monoclinic CeSc2Br6 (C2/m) by r2SCAN+rVV10 -> hole density of states mass 9.1 m_e, effective density of valence states at 300 K 6.8e+20 per cm³, distance to the next valence band of its spin 0.00 eV
cubic HgIn2Bi (Fm-3m) by r2SCAN+rVV10 -> wavelength (dip in reflectance) 720 nm, reflectance (dip in reflectance) 53 %
FrPt2Se3 (R-3m) by r2SCAN+rVV10 -> electron density of states mass 1.0 m_e, effective density of conduction states at 300 K 2.6e+19 per cm³, distance to the next conduction band 0.53 eV, hole mass 1.9 m_e, hole density of states mass 7.6 m_e, effective density of valence states at 300 K 5.3e+20 per cm³
orthorhombic SrY2Te4 (Cmcm) by r2SCAN+rVV10 -> volume 34.2 Å³ per atom
Sc2CBi (P63/mmc) by r2SCAN meta-GGA -> plasma frequency 4.34 eV, rms Fermi velocity 7.02 ×10⁵ m/s, resistivity times mean free path 22.2 ×10⁻¹⁶ Ω m², lowest plasma frequency 1.29 eV, highest plasma frequency 5.23 eV, resistivity times mean free path along best axis 15.6 ×10⁻¹⁶ Ω m²
tetragonal Mg6ZnCoO8 (P4/mmm) by r2SCAN+U shifted to the HSE06 gap -> onset of direct absorption at 1 per μm 4.77 eV, calculated onset above band gap 0.33 eV, onset of direct absorption at 10 per μm 5.87 eV, direct absorption at 589 nm 0.00 per μm, efficiency of an ideal solar cell 0.5 μm thick by direct absorption 0.0 %
rhombohedral Sc8Te4Se3S (R-3m) by r2SCAN meta-GGA -> mean Bader basin volume (Sc) 12.0 Å³, mean Bader basin volume (Te) 37.0 Å³, mean Bader basin volume (Se) 29.7 Å³, mean Bader basin volume (S) 26.4 Å³
monoclinic Sc4SnSbTe2 (P2/m) by r2SCAN+rVV10 -> electrons per atom (filled shells, Sb 5s) 1.6, band centre from the Fermi level (filled shells, Sb 5s) -10.01 eV, electrons per atom (filled shells, Sb 5p) 4.0, band centre from the Fermi level (filled shells, Sb 5p) -3.04 eV, electrons per atom (filled shells, Te 5s) 1.7, band centre from the Fermi level (filled shells, Te 5s) -12.56 eV
cubic CaYAgIn (F-43m) by r2SCAN meta-GGA -> bulk modulus 54 GPa
monoclinic CaTi2TeO8 (C2/m) by r2SCAN meta-GGA -> quadrupole coupling size (Ti) 33.1 MHz, highest NQR line (Ti) 7.04 MHz, field gradient Vzz (Te) -5.63 ×10²¹ V/m², field gradient's asymmetry (Te) 0.62
orthorhombic La4SbTeSe2 (Imma) by r2SCAN+rVV10 -> states at the Fermi level per eV per atom of its element (Se 4p) 0.049
Sc11Cu4Al9 (Cmmm) by r2SCAN meta-GGA -> electrons per atom (filled shells, Sc 3d) 1.9, band centre from the Fermi level (filled shells, Sc 3d) -1.82 eV, electrons per atom (filled shells, Cu 3d) 9.6, band centre from the Fermi level (filled shells, Cu 3d) -3.80 eV, electrons per atom (filled shells, Al 3p) 2.5, band centre from the Fermi level (filled shells, Al 3p) -2.52 eV